DFT results

## Ti3NbAl2N2 [P3m1]
PET-MAD-S 1.6 (machine-learned potential) results
incompressibility: 148 GPa

## HfTi2Ag2NiAl3 [Amm2]
DFT (PBEsol) results
atomic volume: 16.0 Å3/atom

## ordered Ga0.5Al0.5N [P4/nmm], at 4 GPa
DFT (PBEsol) results
remark: without LO-TO splitting
top zone-centre optical mode: 727 1/cm

## MgZn2S3 [P-4m2]
PET-OMAD-S (machine-learned potential) results
average lattice thermal conductivity at 300 K: 15.18 W/(m·K)
lattice thermal conductivity κ_⊥ (normal to c) at 300 K: 17.09 W/(m·K)
lattice thermal conductivity parallel to c (300 K): 11.36 W/(m·K)
κ_l,avg (300 K, no isotope scattering): 16.02 W/(m·K)